Calculated properties

formula & system & method & remark & result \\
\hline
bare anatase TiO2(101) & C atom (bonded to H, O and 2 C) of intact adsorbed AlMe2(OiPr), coverage 0.86 per nm² & PBEsol ΔSCF on r²SCAN+rVV10 geometries & its lab check passed, but had no case like this & C 1s binding energy (referenced to the vacuum level of the adsorbate-free surface, calibrated to one measured line) 291.55 eV \\
hydroxylated wurtzite ZnO(10$\bar{1}$0) bearing terminal OH, bridging OH and H$_2$O at 3.0, 3.0 and 3.0 per nm² respectively & C atom (in C5HF6O2; bonded to H and 2 C) of reacted hexafluoroacetylacetone (enol) (split into C5HF6O2 (on Zn) and H (on O)), coverage 0.75 per nm² & r²SCAN ΔSCF on r²SCAN+rVV10 geometries & its lab check passed, but had no case like this; other products may be lower & C 1s binding energy (referenced to the vacuum level of the adsorbate-free surface, calibrated to one measured line) 289.59 eV \\
Ge(100)-(2×1) with one OH and one H coadsorbed on each dimer in a non-alternating arrangement along the row & C atom (in C9H17N2Zr; bonded to H, 2 C and Zr; one of 5 alike) of the adsorbed product of the step O-H* + ZrCp(NMe2)3 → O-Zr(C5H5)(NMe2)2* + HNMe2, coverage 0.78 per nm² & r²SCAN ΔSCF on r²SCAN+rVV10 geometries & its lab check passed, but had no case like this; the product may have lower forms & C 1s binding energy (referenced to the vacuum level of the adsorbate-free surface, calibrated to one measured line) 289.36 eV \\
pristine NiSi(010) in the Pnma setting with b as the smallest lattice parameter & C atom (bonded to 3 H and C; 3.8 Å above the adsorbate-free surface's top heavy atom; one of 2 alike) of intact adsorbed SiH2(NEt2)2, coverage 0.44 per nm² & r²SCAN ΔSCF on r²SCAN+rVV10 geometries & its lab check passed, but had no case like this; the thin slab distorts; the surface is metastable, as it has a lower form & binding energy of the C 1s photoemission line (zero at the Fermi level, calibrated using one measured line) 284.82 eV \\
amorphous Si3N4 with 4.3 F and 4.3 NH per nm² & C atom (bonded to 3 H and C) of intact adsorbed EtOH, coverage 0.86 per nm² & PBEsol ΔSCF on r²SCAN+rVV10 geometries & its lab check passed, but had no case like this; one small patch, and a learned potential made the glass; the surface is metastable, as it has a lower form & C 1s binding energy (referenced to the vacuum level of the adsorbate-free surface, calibrated to one measured line) 290.72 eV \\
bare monoclinic-phase ZrO$_2$ ($\bar{1}$11) substrate & C atom (in C12H10Co2O6; bonded to H, C and 2 Co) of reacted dicobalt hexacarbonyl tert-butylacetylene (rearranged), coverage 0.75 per nm² & HSE06 ΔSCF on r²SCAN+rVV10 geometries & its lab check passed, but had no case like this; other products may be lower & C 1s binding energy (referenced to the vacuum level of the adsorbate-free surface, calibrated to one measured line) 289.88 eV \\
clean Pt(111) & C atom (bonded to H and 2 C, and to Pt of the surface) of intact adsorbed acetylacetone (enol), coverage 0.94 per nm² & RPBE ΔSCF on r²SCAN+rVV10 geometries & its lab check passed, but had no case like this & binding energy of the C 1s photoemission line (zero at the Fermi level, calibrated using one measured line) 284.11 eV \\
clean Ru(0001) & C atom (in C7H9; bonded to 3 H and C) of the adsorbed product of the step Ru(EtCp)2 → Ru(EtCp)* + EtCp*, coverage 0.99 per nm² & RPBE ΔSCF on r²SCAN+rVV10 geometries & its lab check passed, but had no case like this; the product may have lower forms & binding energy of the C 1s photoemission line (zero at the Fermi level, calibrated using one measured line) 284.95 eV \\